DFT results

[HSE06@PBE] antifluorite Li2S(110) surface, 4.0 Å film: ionization energy = 5.93 eV
[DFT-LDA] barium gallium aluminum silicide Ba2GaAl4Si3 (P-4m2), point defect V_Al⁰ (site 3 of 3), 40-atom cell, from the pure elements (remark: doubtful: it includes the strain energy of another functional's geometry): formation energy E_f = 0.91 eV